DFT results

crystal	theory	remark	result
Sn monomer at a close-packed step on Au(100)	transition-state theory on r²SCAN+rVV10	this method missed its lab check on barriers; the prefactor is assumed, and may be tenfold off	per-path rate constant for interlayer exchange down the step at 25 °C 26 s⁻¹; per-path rate constant for interlayer exchange down the step at 100 °C 4100 s⁻¹; per-path rate constant for interlayer exchange down the step at 250 °C 1.3e+06 s⁻¹; per-path rate constant for interlayer exchange down the step at 400 °C 3.1e+07 s⁻¹
Co monomer at a close-packed step on Ta(110)	transition-state theory on PBEsol	the same calculation in r2SCAN+rVV10 missed its lab check on barriers; functionals disagree on its spin; the prefactor is assumed, and may be tenfold off	per-path rate constant for interlayer exchange down the step at 25 °C 180 s⁻¹; per-path rate constant for interlayer exchange down the step at 100 °C 19000 s⁻¹; per-path rate constant for interlayer exchange down the step at 250 °C 3.9e+06 s⁻¹; per-path rate constant for interlayer exchange down the step at 400 °C 7.4e+07 s⁻¹
a single W adatom at a close-packed step of Pt(100)	transition-state theory on RPBE with r²SCAN+rVV10's prefactor	the same calculation in r2SCAN+rVV10 missed its lab check on barriers; the adatom is metastable, as it's lower once it enters or rearranges the surface; the prefactor is assumed, and may be tenfold off; only a scale, as the barrier is under 3 kT	per-path rate constant for interlayer exchange down the step at 100 °C 2.1e+11 s⁻¹; per-path rate constant for interlayer exchange down the step at 250 °C 4.6e+11 s⁻¹; per-path rate constant for interlayer exchange down the step at 400 °C 7.2e+11 s⁻¹
a single Zn adatom at an A step (with a square microfacet) of Pd(111)	transition-state theory on RPBE with PBEsol's prefactor	the same calculation in r2SCAN+rVV10 missed its lab check on barriers; the slab's magnetism may be an artefact; the prefactor is assumed, and may be tenfold off	per-path rate constant for interlayer exchange down the step at 25 °C 2.1e+06 s⁻¹; per-path rate constant for interlayer exchange down the step at 100 °C 3.4e+07 s⁻¹; per-path rate constant for interlayer exchange down the step at 250 °C 8.1e+08 s⁻¹; per-path rate constant for interlayer exchange down the step at 400 °C 4.7e+09 s⁻¹
a single Hf adatom at a B step (with a triangular microfacet) of Al(111)	transition-state theory on RPBE with r²SCAN+rVV10's prefactor	the same calculation in r2SCAN+rVV10 missed its lab check on barriers; the adatom is metastable, as it's lower once it enters or rearranges the surface; the prefactor is assumed, and may be tenfold off; only a scale, as the barrier is under 3 kT	per-path rate constant for interlayer exchange down the step at 25 °C 5.2e+11 s⁻¹; per-path rate constant for interlayer exchange down the step at 100 °C 6.7e+11 s⁻¹; per-path rate constant for interlayer exchange down the step at 250 °C 9e+11 s⁻¹; per-path rate constant for interlayer exchange down the step at 400 °C 1.1e+12 s⁻¹
one adsorbed Zn atom at a B-type step (triangular, {111}-like step face) on Zn(0001)	transition-state theory on RPBE with r²SCAN+rVV10's prefactor	the same calculation in r2SCAN+rVV10 missed its lab check on barriers; the prefactor is assumed, and may be tenfold off; only a scale, as the barrier is under 3 kT	per-path rate constant for interlayer exchange down the step at 400 °C 3.8e+10 s⁻¹
single titanium adatom at the B-type step edge, with its triangular microfacet, on rhodium (111)	transition-state theory on RPBE with PBEsol's prefactor	the same calculation in r2SCAN+rVV10 missed its lab check on barriers; the prefactor is assumed, and may be tenfold off	per-path rate constant for interlayer exchange down the step at 25 °C 9.6e+08 s⁻¹; per-path rate constant for interlayer exchange down the step at 100 °C 4.8e+09 s⁻¹; per-path rate constant for interlayer exchange down the step at 250 °C 3e+10 s⁻¹; per-path rate constant for interlayer exchange down the step at 400 °C 8.4e+10 s⁻¹
single magnesium adatom at the B-type step edge, with its triangular microfacet, on silver (111)	transition-state theory on r²SCAN+rVV10	this method missed its lab check on barriers; the prefactor is assumed, and may be tenfold off	per-path rate constant for interlayer exchange down the step at 25 °C 2e+10 s⁻¹; per-path rate constant for interlayer exchange down the step at 100 °C 5.1e+10 s⁻¹
single iridium adatom at the B-type step edge, with its triangular microfacet, on hafnium (0001)	transition-state theory on r²SCAN+rVV10 with PBEsol's prefactor	this method missed its lab check on barriers; the adatom is metastable, as it's lower once it enters or rearranges the surface; the program warned about an electronic state; the slab's magnetism may be an artefact; the prefactor is assumed, and may be tenfold off	per-path rate constant for interlayer exchange down the step at 25 °C 550 s⁻¹; per-path rate constant for interlayer exchange down the step at 100 °C 48000 s⁻¹; per-path rate constant for interlayer exchange down the step at 250 °C 7.9e+06 s⁻¹; per-path rate constant for interlayer exchange down the step at 400 °C 1.3e+08 s⁻¹